formula	space group	system	theory	result
Ru<sub>2</sub>CuAl	Fm-3m	-	PBEsol+SOC	mean density of states in a window of roughly ±0.2 eV centred on E<sub>F</sub> 1.186 states/eV per atom
MoSe2	P42/mnm	-	GGA-PBEsol	mean density of states in a window of roughly ±0.2 eV centred on E<sub>F</sub> 0.643 states/eV per atom
VPt<sub>2</sub>Se<sub>4</sub>Te<sub>2</sub>	C2/m	-	rVV10+SOC	mean density of states in a window of roughly ±0.2 eV centred on E<sub>F</sub> 0.579 states/eV per atom; maximum local spin moment 1.588 μB; largest orbital moment magnitude on any atom 0.067 μB
Sc4RuCo	I422	-	optB88-vdW	mean density of states in a window of roughly ±0.2 eV centred on E<sub>F</sub> 1.097 states/eV per atom
SrScPt<sub>2</sub>Ga<sub>2</sub>	P-3m1	-	SCAN+rVV10	mean density of states in a window of roughly ±0.2 eV centred on E<sub>F</sub> 0.522 states/eV per atom
TiIrRhIn	I-4m2	(001) biaxial strain, ε = +1%	HSE06 hybrid DFT	mean density of states in a window of roughly ±0.2 eV centred on E<sub>F</sub> 0.230 states/eV per atom; average Fermi velocity 7.616 10⁵ m/s; strain energy per atom 3.022 meV/atom; average in-plane normal stress (+ tensile, − compressive) 3.003 GPa
Sc<sub>3</sub>Ru<sub>2</sub>Pt	Cmmm	-	HSE06 hybrid DFT	mean density of states in a window of roughly ±0.2 eV centred on E<sub>F</sub> 0.372 states/eV per atom
La<sub>2</sub>YO<sub>3</sub>	P-3m1	(0001) biaxial strain, ε = -2.4%	WC	mean density of states in a window of roughly ±0.2 eV centred on E<sub>F</sub> 0.466 states/eV per atom
KNa<sub>2</sub>As	R3m	-	WC	mean density of states in a window of roughly ±0.2 eV centred on E<sub>F</sub> 0.169 states/eV per atom; average Fermi velocity 1.404 10⁵ m/s
Ti<sub>3</sub>ZnCo<sub>2</sub>	P4/mmm	-	MVS	mean density of states in a window of roughly ±0.2 eV centred on E<sub>F</sub> 0.933 states/eV per atom
AuPbAs	P3m1	-	HSE12s	mean density of states in a window of roughly ±0.2 eV centred on E<sub>F</sub> 0.162 states/eV per atom
Hf<sub>3</sub>CN<sub>2</sub>	I4/mmm	in the unit cell of Ti<sub>3</sub>CN<sub>2</sub>	MS0	mean density of states in a window of roughly ±0.2 eV centred on E<sub>F</sub> 0.193 states/eV per atom
HfTaN	Pmn2<sub>1</sub>	-	r2SCAN meta-GGA	mean density of states in a window of roughly ±0.2 eV centred on E<sub>F</sub> 0.216 states/eV per atom; direction-averaged Drude plasma frequency 2.758 eV; orientationally averaged ρλ figure of merit 32.70 10⁻¹⁶ Ω m²
MoPt2-type VPt<sub>2</sub>	-	+2% (001) biaxial strain, out-of-plane dimension fixed	HSE06 hybrid DFT	mean density of states in a window of roughly ±0.2 eV centred on E<sub>F</sub> 0.519 states/eV per atom; average Fermi velocity 6.235 10⁵ m/s; strain energy per atom 22.34 meV/atom; average in-plane normal stress (+ tensile, − compressive) 11.86 GPa
Y<sub>2</sub>SbSe	R-3m	-	DFT-LDA	mean density of states in a window of roughly ±0.2 eV centred on E<sub>F</sub> 0.369 states/eV per atom; average Fermi velocity 6.585 10⁵ m/s; G<sub>VRH</sub> 46.78 GPa; isotropic Young's modulus in the Voigt–Reuss–Hill (VRH) scheme 117.5 GPa; single-crystal elastic constant C11 137.8 GPa; single-crystal elastic constant C12 39.34 GPa
CaY2Te3	P-3m1	-	r2SCAN meta-GGA	mean density of states in a window of roughly ±0.2 eV centred on E<sub>F</sub> 0.382 states/eV per atom; direction-averaged Drude plasma frequency 2.909 eV; Drude ħω_p (ab-plane component) 3.452 eV; bare c-axis plasma frequency ω<sub>p</sub>,c 1.243 eV; orientationally averaged ρλ figure of merit 32.50 10⁻¹⁶ Ω m²; ρ<sub>0λ</sub> within the basal plane 23.33 10⁻¹⁶ Ω m²
InAsSnS	R3m	-	HSE06 hybrid DFT	mean density of states in a window of roughly ±0.2 eV centred on E<sub>F</sub> 0.103 states/eV per atom
Zr<sub>2</sub>TaNbGe<sub>2</sub>	Immm	-	optB88-vdW	mean density of states in a window of roughly ±0.2 eV centred on E<sub>F</sub> 0.495 states/eV per atom
Lu<sub>2</sub>SiSe	P4/mmm	-	optB88-vdW	mean density of states in a window of roughly ±0.2 eV centred on E<sub>F</sub> 0.197 states/eV per atom; average Fermi velocity 5.677 10⁵ m/s
Y<sub>3</sub>PdZn<sub>3</sub>Si<sub>2</sub>	P-62m	-	r2SCAN meta-GGA	mean density of states in a window of roughly ±0.2 eV centred on E<sub>F</sub> 0.398 states/eV per atom
ZrHf<sub>3</sub>N<sub>4</sub>	I4/mmm	-	SG4	mean density of states in a window of roughly ±0.2 eV centred on E<sub>F</sub> 0.305 states/eV per atom
FrLiCuPo<sub>2</sub>	I-4m2	-	rev-vdW-DF2	mean density of states in a window of roughly ±0.2 eV centred on E<sub>F</sub> 0.519 states/eV per atom
NbV<sub>2</sub>CN<sub>2</sub>	Amm2	-	r2SCAN meta-GGA	mean density of states in a window of roughly ±0.2 eV centred on E<sub>F</sub> 0.573 states/eV per atom; direction-averaged Drude plasma frequency 3.249 eV; orientationally averaged ρλ figure of merit 13.11 10⁻¹⁶ Ω m²
YCuIn5	P4/mmm	-	LAK	mean density of states in a window of roughly ±0.2 eV centred on E<sub>F</sub> 0.350 states/eV per atom
MnRh2Ga	Fm-3m	+1.5% uniaxial strain along [001]	DFT-LDA	mean density of states in a window of roughly ±0.2 eV centred on E<sub>F</sub> 0.598 states/eV per atom; average Fermi velocity 2.105 10⁵ m/s; spin polarization near E<sub>F</sub> 88.49 %; maximum local spin moment 3.214 μB; strain energy per atom 1.731 meV/atom; σ<sub>uniaxial</sub> (tensile > 0) 2.758 GPa
TiCu2Ga	P4/mmm	-	GGA-PBEsol	mean density of states in a window of roughly ±0.2 eV centred on E<sub>F</sub> 0.971 states/eV per atom; average Fermi velocity 3.192 10⁵ m/s; G<sub>VRH</sub> 49.63 GPa; isotropic Young's modulus in the Voigt–Reuss–Hill (VRH) scheme 133.3 GPa; single-crystal elastic constant C11 173.5 GPa; single-crystal elastic constant C12 127.9 GPa
Ge5C3	Cm	+2% biaxial strain in the (001) plane	r2SCAN meta-GGA	mean density of states in a window of roughly ±0.2 eV centred on E<sub>F</sub> 0.069 states/eV per atom; strain energy per atom 8.633 meV/atom; average in-plane normal stress (+ tensile, − compressive) 4.707 GPa
CrCu<sub>8</sub>	I4/mmm	-	r2SCAN meta-GGA	mean density of states in a window of roughly ±0.2 eV centred on E<sub>F</sub> 0.326 states/eV per atom; spin polarization near E<sub>F</sub> -7.09 %; maximum local spin moment 3.553 μB
HfZrS<sub>3</sub>Te	P3m1	(0001) biaxial strain, ε = +0.75%	HSE06+D3(BJ)	mean density of states in a window of roughly ±0.2 eV centred on E<sub>F</sub> 0.137 states/eV per atom; strain energy per atom 1.280 meV/atom; average in-plane normal stress (+ tensile, − compressive) 1.137 GPa
Rh	R-3m	-	vdW-DF3-opt1	mean density of states in a window of roughly ±0.2 eV centred on E<sub>F</sub> 1.527 states/eV per atom; average Fermi velocity 4.011 10⁵ m/s
LaPtAuIn	R3m	-	GGA-PBEsol	mean density of states in a window of roughly ±0.2 eV centred on E<sub>F</sub> 0.549 states/eV per atom; average Fermi velocity 5.996 10⁵ m/s; G<sub>VRH</sub> 28.78 GPa; isotropic Young's modulus in the Voigt–Reuss–Hill (VRH) scheme 77.98 GPa; single-crystal elastic constant C11 146.9 GPa; single-crystal elastic constant C12 94.06 GPa
Zn<sub>4</sub>S<sub>2</sub>SeTe	R3m	-	GGA-PBEsol	mean density of states in a window of roughly ±0.2 eV centred on E<sub>F</sub> 0.181 states/eV per atom